Calculated properties

| compound | functional | remark | transition-state energy with the helper on nitride [eV] | relative contribution of the additive-assisted pathway to the total nitride etch rate | saddle point energy for additive-assisted oxide etching [eV] | log₁₀ of the nitride selectivity S_nitride |
|---|---|---|---|---|---|---|
| HF + HCOOH (T = 225 °C, p = 3000 Pa) | PBE-D3 | the pressure is the additive's, beside 1,000 Pa of HF | -0.55 | 0.95 | 0.03 | 4.53 |